Simulation summary

compound	symmetry	theory	minimum optical phonon frequency ω$_{min}$ at the Γ point (imaginary modes negative) [cm⁻¹]
Fe$_{12}$La	I4/mmm	PET-OMat-S (machine-learned potential)	119.9